formula	space group	case	functional	magnetic moment of the osmium atom in the minimum-energy configuration [μ_B]	defect-induced volume change upon relaxation, lowest-energy state [Å³]	shortest Os–Al interatomic distance in the most stable configuration [Å]	shortest Os–Ti interatomic distance in the most stable configuration [Å]
Ti2AlN	P63/mmc	Os migration by the interstitial mechanism	r2SCAN	0	12.2	2.30	2.58